Calculated properties

We ran HSE06 on a Pd atom occupying a Ti lattice site in rutile TiO2 [P4_2/mnm] (charge +2, spin 1, about Cs symmetry, nucleus: Ti with 6 O at 1.81 to 2.14 Å, 2.14 Å from the atom with the most spin) (remark: hardly checked against measurements for such a metal; a lower, rearranged state exists) and found that its principal ⁴⁷Ti hyperfine value (smallest in size) is 2.92 MHz, its principal ⁴⁷Ti hyperfine value (middle in size) is 3.10 MHz, its principal ⁴⁷Ti hyperfine value (largest in size) is 3.10 MHz and its core-polarization part of the isotropic ⁴⁷Ti hyperfine coupling is -0.80 MHz.